DFT results

r2SCAN+rVV10 run on a bilayer of WSSe (S-W-Se from the bottom) on WSSe (Se-W-S from the bottom) in AbA BcB stacking, at +2% biaxial strain, sites lettered from the bottom, anions in capitals (remark: not checked against measurements) finished: vertical distance between the nearest atomic planes of adjacent layers = 3.069 Å, Δφ (electrostatic potential in vacuum, above minus below) = -69.2 mV, interlayer shear frequency ω_S in the rigid-layer model = 16.0 1/cm, interlayer breathing mode of rigid layers = 27.5 1/cm, energy difference between the two topmost valence bands at K = 74 meV, difference in mean electrostatic potential at the atomic sites (upper layer minus lower) = -68.9 mV
r²SCAN run on F on O's site in amorphous Ga-Zn oxide (Ga:Zn = 1:1), charge +1, as a fluoride ion, with F bonded to Ga at 1.85 Å, Zn at 2.06 Å (remark: a learned potential made the glass) finished: highest harmonic frequency from a partial Hessian of the defect atoms only = 477 1/cm, Bader charge on that F atom = -0.78 e
transition-state theory on PBEsol with r2SCAN+rVV10's prefactor run on single Co adatom on Mo(110) with Pd in a quarter of its top layer (remark: not checked against measurements; functionals disagree on its spin; the added element's arrangement is assumed; the prefactor is assumed, and may be tenfold off) finished: Γ_ex per path for adatom exchange with a surface atom at 25 °C = 0.23 s⁻¹, Γ_ex per path for adatom exchange with a surface atom at 100 °C = 100 s⁻¹, Γ_ex per path for adatom exchange with a surface atom at 250 °C = 100000 s⁻¹, Γ_ex per path for adatom exchange with a surface atom at 400 °C = 4.7e+06 s⁻¹
harmonic transition-state theory on r2SCAN+rVV10//rev-vdW-DF2 run on elementary step N2_ads → 2 N_ads at the Al-terminated Ni2Al3(10-11) surface (remark: the same calculation in rev-vdW-DF2 missed its lab check on barriers) finished: log10 of the forward rate constant in s⁻¹ at 200 °C = 1.2, log10 of the forward rate constant in s⁻¹ at 300 °C = 3.3, log10 of the forward rate constant in s⁻¹ at 400 °C = 4.7, log10 of the reverse rate constant in s⁻¹ at 300 °C, per site at unit coverages = -27.0, log10 of the reactive sticking probability at 300 °C = -1.9
rev-vdW-DF2 run on CH3* on Al/Rh-terminated RhAl(110) precovered with 4.0 Cl*/nm², surface cell area 1.01 nm² finished: q_ads (Bader) = -0.36 e, adsorbate-induced work function change = 0.09 eV, highest adsorbate normal-mode frequency (harmonic approximation) = 3040 1/cm
r2SCAN+rVV10 run on a 3-atom Mo cluster on bare IrO2(110), lowest heaped or upright form (remark: may include a change of the surface itself; the program warned about an electronic state; the thin slab distorts) finished: minimum intra-cluster Mo-Mo bond length = 2.30 Å, distance to the nearest surface O atom = 1.94 Å, overall charge state of the cluster from Bader charge analysis = 2.02 e, Hirshfeld net spin population N↑ − N↓ of the cluster = 2.1 μB, adhesion energy of the cluster to the support, without cluster relaxation energy (positive = attractive) = 9.10 eV
r²SCAN run on ZnO in the flat-layer P6_3/mmc-type hexagonal structure (planarity imposed), 8.33% of cation sites occupied by Be, in-plane cell vectors of the wurtzite phase's (0001) plane scaled by +2% biaxial strain, one special quasi-random Zn44Be4O48 cell (remark: not checked against measurements) finished: lattice parameter a = 3.252 Å, c = 4.776 Å
r2SCAN with semicore states run on non-crystalline In-Ga oxide of metal composition In:Ga = 1:2, O atom (bonded to 3 Ga at 1.82 to 1.92 Å), defect-free quenched configuration #5 (remark: such values missed their lab check; a learned potential made the glass) finished: ¹⁷O quadrupole coupling constant (C_Q) = 5.09 MHz
HSE06 run on Si (elemental silicon), B_Si–Al_Si pair, N↑ − N↓ equivalent to 0 μB at q = 0 and 1 μB at q = -1 (remark: such values missed their lab check) finished: photoluminescence linewidth at 0 K for recombination of a conduction-band electron with the defect in charge state 0 = 0.17 eV
PBEsol run on Zr transport along the (11-21)/[1-100] symmetric tilt grain boundary in hexagonal close-packed Ru (remark: the same calculation in r2SCAN missed its lab check) finished: sum of migration energy along [1-100] and any defect formation energy = 3.41 eV, sum of migration energy along [11-2-6] and any defect formation energy = 3.41 eV, activation energy in the easiest direction minus the bulk value = -1.61 eV, E_a,gb(min) − E_a,bulk + ΔE_seg = -2.17 eV
PBE0-D3(BJ)//ωB97X-D3(BJ) run on protolytic elimination of HCl from W(OH)Cl4 + H2O to form W(OH)2Cl3 in the gas phase (remark: the same calculation in ωB97M-V missed its lab check on transition metals' reaction enthalpies; strong spin-orbit coupling is left out) finished: H(products) − H(reactants) at 298 K = -2.6 kJ mol⁻¹
LAK on r2SCAN geometries run on AlSb (F-43m) with Mg replacing 1.56% of the Al atoms (2.7×10²⁰ cm⁻³), periodically arranged neutral impurities, cell dimensions from r2SCAN+rVV10 for the undoped crystal, no spin-orbit interaction (remark: not checked against measurements) finished: calculated undoped host band gap = 1.645 eV
HISS run on α-quartz silicon(IV) oxide in P3221, trigonal, Cu_i–B_Si pair, N↑ − N↓ equivalent to 1 μB at q = +1 and 0 μB at q = 0 finished: generalized coordinate change ΔQ, charge states +1/0 = 5.22 amu^½ Å, peak atomic displacement for the +1/0 charge-state pair = 0.50 Å
RPBE run on Nb_5 on clean Ti-terminated TiN(111), most stable configuration found, no reaction with the surface (remark: the same calculation in r2SCAN+rVV10 missed its lab check; the slab's magnetism may be an artefact) finished: E_form per atom (vs. bulk metal) = 0.61 eV, cohesive energy per atom of the adsorbed cluster, including its bonding to the surface, vs. free atoms (positive = bound) = 5.78 eV, binding energy relative to separate adsorbed clusters of 3 and 2 atoms (positive if bound) = 0.83 eV
HSE06 run on GaN (gallium mononitride), P_N–Ca_Ga pair, charge 0, spin 1/2, about C3v symmetry, nucleus: N with 4 Ga at 1.95 to 1.97 Å, 3.13 Å from the atom with the most spin, mean of 3 alike finished: ¹⁴N Fermi contact hyperfine constant = 7.56 MHz, ¹⁴N dipolar HFCC A_dip (A∥ = A_iso + 2A_dip) = 3.27 MHz, ¹⁴N quadrupole coupling constant e²qQ/h = 0.44 MHz, EFG asymmetry parameter η = 0.09, net spin within the atom's Voronoi cell = 0.060 electrons, local s-channel spin population (PAW-sphere projection) = 0.003 electrons
PBEsol on r2SCAN geometries run on MoN (molybdenum mononitride) in Pnma, orthorhombic, Zn_i center (remark: not checked against measurements; the perfect host can distort, which makes this less sure) finished: Zn defect formation energy (reference: elemental bulk Zn) = 7.19 eV